First-principles data

We ran HSE06+D3(BJ) on WVS₃Se [P3m1, trigonal] (remark: without LO-TO splitting) and found that its highest-frequency Γ mode without LO–TO splitting is 479 1/cm. We ran GGA-PBEsol on ordered Cd₀.₆Zn₀.₄Se₀.₂Te₀.₈ [R3m, rhombohedral] and found that its electron effective mass m* is 0.06 m_e. When Hg₃Sb₂BrCl [P1, triclinic] is calculated with rVV10, the volume per atom is 34.1 Å³/atom. We ran r²SCAN on Bi₂AlO₄F [C2/m, monoclinic] and found that its direction-averaged hole mass mh (harmonic mean) is 0.999 m_e.